Simulation summary

With RPBE on r2SCAN geometries, we obtain for phosphorus in place of an titanium atom in amorphous TiSi (site-averaged) (remark: not checked against measurements; a learned potential made the glass; other atoms move most in some hops; some hops don't start from their lowest state; sites were chosen for an easy hop of the host's atom) a barrier to hop into a neighbouring Ti vacancy of 0.34 eV.
With HSE06-D3(BJ)//r2SCAN+rVV10, we obtain for the reaction Si3H8(g) + H* → Si2H5* + SiH4(g) (exchange with a surface group; the molecule's Si atom gives one of its own H atoms to the leaving group, and takes the surface's) at a surface Sn atom next to Ge on H-covered Ge(001)-2×1 (2.56 nm² cell) (remark: not checked against measurements) an adsorption energy before reaction (negative if bound) of -0.69 eV, a reaction energy (from the separated reactants to the separated products) of -0.67 eV, a reaction energy (from the separated reactants to the adsorbed products, before desorption) of -0.96 eV and a desorption energy of the gaseous product of 0.29 eV.